Calculated properties

An In atom (with a share of the trapped electrons; neighbours O at 2.18, 2.19, 2.22, 2.25 and 2.48 Å; nearest metal In at 2.94 Å; 2.75 Å from the defect) at interstitial H (charge -1; as a hydroxyl; nearest metals Zn at 2.3 Å, Ga at 2.4 Å, Zn at 2.6 Å, Ga at 2.7 Å and Zn at 2.7 Å) in amorphous InGaZnO4 was studied in r²SCAN (remark: such values missed their lab check, which had only other elements; a learned potential made the glass; the structure isn't a minimum in HSE06; it may ionize in a larger cell; metals trap two of the electrons, and in HSE06 such forms are almost never as stable as charge +1; includes a lasting rearrangement of the glass), where its nuclear quadrupole interaction constant C_Q(¹¹⁵In) equals 169 MHz and its asymmetry parameter of the nuclear quadrupole interaction equals 0.53.